DFT results

r2SCAN molecular dynamics predicts that the recoil ejection of Mo from the surface of initially bare Mo(110), then modified (added S: 4.8 per nm²) (kick along the outward normal to the Mo atom, which has 10 Mo-Mo and 1 Mo-S bonds to the surface and lies 1.83 Å below the highest atom, 0.84 nm² cell at 0 K, one trajectory after a recoil of 7.765 eV) has a local moment μ_Mo (within atomic spheres, t = 14.6 fs) of 0.00 μB, a local moment μ_Mo (within atomic spheres, t = 27.32 fs) of 1.60 μB, a local moment μ_Mo (within atomic spheres, t = 44.01 fs) of 2.66 μB, a local moment μ_Mo (within atomic spheres, t = 62.56 fs) of 3.45 μB, a local moment μ_Mo (within atomic spheres, t = 80.07 fs) of 3.76 μB and a local moment μ_Mo (within atomic spheres, t = 104.26 fs) of 4.09 μB.